Simulation summary

| Formula | Space group | Method | Result |
|---|---|---|---|
| AgBi2O3F | P21/m | r2SCAN+rVV10 | occupation n_2p per O atom 5.0; centre of gravity of the occupied O 2p states with respect to the top of the valence band -3.16 eV; occupation n_2p per F atom 5.7; centre of gravity of the occupied F 2p states with respect to the top of the valence band -4.36 eV |
| Ca3Pd3Ge | Cmcm | r2SCAN | occupation n_4d per Pd atom 9.6; mean energy of the filled palladium 4d states measured from the Fermi level -3.14 eV; occupation n_4s per Ge atom 1.6; mean energy of the filled germanium 4s states measured from the Fermi level -8.61 eV; occupation n_4p per Ge atom 3.4; mean energy of the filled germanium 4p states measured from the Fermi level -2.89 eV |
| PaBe13 | Fm-3c | r2SCAN | occupation n_6d per Pa atom 3.1; mean energy of the filled protactinium 6d states measured from the Fermi level -2.96 eV; occupation n_5f per Pa atom 1.4; mean energy of the filled protactinium 5f states measured from the Fermi level -1.17 eV |
| ScPd8In2 | C2/m | r2SCAN | occupation n_3d per Sc atom 1.6; mean energy of the filled scandium 3d states measured from the Fermi level -2.85 eV; occupation n_4d per Pd atom 9.4; mean energy of the filled palladium 4d states measured from the Fermi level -2.80 eV; occupation n_5s per In atom 1.1; mean energy of the filled indium 5s states measured from the Fermi level -6.40 eV |
| C17H14O3S | P-1 | r2SCAN+rVV10 | occupation n_3p per S atom 1.5; centre of gravity of the occupied S 3p states with respect to the top of the valence band -7.69 eV |
| Th2Te3O11 | P21/c | r2SCAN | occupation n_5p per Te atom 1.7; centre of gravity of the occupied Te 5p states with respect to the top of the valence band -4.52 eV; occupation n_2p per O atom 4.9; centre of gravity of the occupied O 2p states with respect to the top of the valence band -2.46 eV |
| Ni6GaAs | P4/mmm | r2SCAN | occupation n_4s per As atom 1.7; mean energy of the filled arsenic 4s states measured from the Fermi level -12.62 eV; occupation n_4p per As atom 3.6; mean energy of the filled arsenic 4p states measured from the Fermi level -5.82 eV |
| Na(O2)2 | P4/mbm | r2SCAN | occupation n_2p per O atom 4.0; centre of gravity of the occupied O 2p states with respect to the top of the valence band -5.52 eV |
| RbLuZnTe2S | Cmcm | r2SCAN+rVV10 | occupation n_4p per Rb atom 6.0; centre of gravity of the occupied Rb 4p states with respect to the top of the valence band -11.25 eV; occupation n_5d per Lu atom 2.0; occupation n_4f per Lu atom 14; centre of gravity of the occupied Lu 4f states with respect to the top of the valence band -4.94 eV; occupation n_3d per Zn atom 10 |
| Ba5Re3O15Cl | P63cm | r2SCAN | occupation n_3p per Cl atom 5.8; centre of gravity of the occupied Cl 3p states with respect to the top of the valence band -1.35 eV |
| Ca8PdAg2 | C2/m | r2SCAN | occupation n_4d per Pd atom 9.7; mean energy of the filled palladium 4d states measured from the Fermi level -2.83 eV; occupation n_4d per Ag atom 9.9; mean energy of the filled silver 4d states measured from the Fermi level -4.95 eV |
| LaY9In2 | P4/mmm | r2SCAN | occupation n_5d per La atom 2.7; mean energy of the filled lanthanum 5d states measured from the Fermi level -0.99 eV; occupation n_4f per La atom 0.1; mean energy of the filled lanthanum 4f states measured from the Fermi level -0.55 eV; occupation n_4d per Y atom 2.0; mean energy of the filled yttrium 4d states measured from the Fermi level -1.08 eV |